GaN in P63mc, cleavage through a sheet of interstitial Li in the (10-10) plane, wurtzite structure, 1.51 Li per nm² or 1 per 4 primitive cells of the plane, neutral cell, cut between atomic planes 1.84 Å apart, with Ga and N outermost on both sides by r2SCAN+rVV10 on r2SCAN geometries (remark: not checked against measurements) -> relaxed ΔW_sep per Li atom (bulk-to-surface E_seg, negative if embrittling) -2.89 eV, relative shift of the relaxed separation work from the pure-crystal value -16.9 %, Griffith work of fracture after relaxation (both fracture surfaces together) 3.43 J/m²